Calculated properties

Compound; Space group; Case; Theory; Remark; Result; experimental value
O4 Y2; C2/m; -; r2SCAN meta-GGA; -; "maximum phonon frequency 897 1/cm; centroid of the phonon DOS 344 1/cm; Θ_D from the first moment of the phonon DOS 661 K; maximum phonon gap width Δω_max 291 1/cm; zero-point energy 64.1 meV/atom; specific isochoric heat capacity c_v at T = 298 K 0.486 J/g·K"; -
K1 P2 S6 Sm1; P21; at 600 K; r2SCAN meta-GGA; -; "lattice thermal conductivity κ_L 0.63 W/m-K; lattice contribution to thermal conductivity in the isotopically pure limit 0.63 W/m-K; lattice thermal conductivity κ_L for 100 nm grains 0.55 W/m-K; lattice thermal diffusivity 0.39 mm²/s; isochoric volumetric heat capacity 1.62 MJ/(m³ K); anharmonic phonon linewidth as a percentage of phonon frequency (weighted by heat capacity) 5.6"; -
α-Y2NCl3; -; -; r2SCAN meta-GGA; -; "average Y vibrational frequency ω_av 165 1/cm; average N vibrational frequency ω_av 489 1/cm; average Cl vibrational frequency ω_av 164 1/cm"; -
Br1 Cd1 S2 Sb1; C2/m; p-type transport; r²SCAN+SOC; -; "peak relaxation-time-normalized power factor at 300 K 14 ×10¹⁰ W/(m K² s); peak relaxation-time-normalized power factor at 600 K 25 ×10¹⁰ W/(m K² s); peak relaxation-time-normalized power factor at 900 K 35 ×10¹⁰ W/(m K² s)"; -
Bi1 O1 S2 Y1; P4/nmm; at 300 K; r²SCAN+rVV10; -; "50% thermal conductivity accumulation frequency 77 1/cm; 90% thermal conductivity accumulation frequency 393 1/cm"; -
zinc-blende cadmium selenide; -; -; r²SCAN and r²SCAN+rVV10; -; highest polar longitudinal optical phonon frequency 206 1/cm; zone-centre LO phonon 209 cm⁻¹ (zincblende, 300 K)
chalcopyrite LiInTe2; I-42d; -; r²SCAN+rVV10; without LO-TO splitting; ω_max(Γ) 331 1/cm; -
ZnTeO3 (zinc tellurite); Pbca; -; r2SCAN meta-GGA; -; highest polar longitudinal optical phonon frequency 783 1/cm; -
Mn1 O4 Sc2; Fd-3m; -; r²SCAN+U; -; "maximum phonon frequency 654 1/cm; highest zone-centre LO frequency 654 1/cm; centroid of the phonon DOS 353 1/cm; Θ_D from the first moment of the phonon DOS 677 K; maximum phonon gap width Δω_max 34 1/cm; zero-point energy 65.6 meV/atom"; -
Ba2MgP2; Cmc21; -; r2SCAN meta-GGA; -; "refractive index n_a (E ∥ a) 2.761; refractive index for light polarized along the b axis 2.685; index of refraction for c-polarized light 2.798"; -
Zr5Al3C; P63/mcm; -; r2SCAN meta-GGA; -; "thermal pressure coefficient along the a axis at 300 K 2.0 MPa/K; thermal pressure slope ∂P_th/∂T along b at 300 K 2.0 MPa/K; ∂P_c/∂T at constant strain at 300 K 2.4 MPa/K"; -
Fe2 O9 Sr3 W1; C2/m; -; r²SCAN+U and HSE06; -; "wavenumber of the most intense infrared band 216 1/cm; maximum IR mode intensity 2008 km/mol; total IR intensity 19136 km/mol; highest polar longitudinal optical phonon frequency 843 1/cm"; -
La3(TeO6)(BO3); P63; at 600 K; r2SCAN meta-GGA; -; "median MFP of heat-carrying phonons 13 nm; thermal-conductivity-weighted median phonon group velocity 2.6 km s⁻¹; τ_median of heat-conducting phonons 4.6 ps"; -
Ca6 Hf1 S8; Fm-3m; p-type transport; r²SCAN+SOC; -; "peak relaxation-time-normalized power factor at 300 K 9.2 ×10¹⁰ W/(m K² s); peak relaxation-time-normalized power factor at 600 K 26 ×10¹⁰ W/(m K² s); peak relaxation-time-normalized power factor at 900 K 36 ×10¹⁰ W/(m K² s)"; -
VO(PO4) (vanadyl phosphate); P4/n; p-type transport; HSE06+SOC; -; "peak relaxation-time-normalized power factor at 300 K 7.2 ×10¹⁰ W/(m K² s); peak relaxation-time-normalized power factor at 600 K 21 ×10¹⁰ W/(m K² s); peak relaxation-time-normalized power factor at 900 K 34 ×10¹⁰ W/(m K² s)"; -
ordered Ba1.5Sr0.5MgTeO6; R3m; -; r2SCAN meta-GGA; signs depend on the cell's orientation; "piezoelectric strain coefficient d15 0.8 pC/N; piezoelectric strain coefficient d22 0.7 pC/N; piezoelectric strain coefficient d31 0.4 pC/N; piezoelectric strain coefficient d33 -0.6 pC/N"; -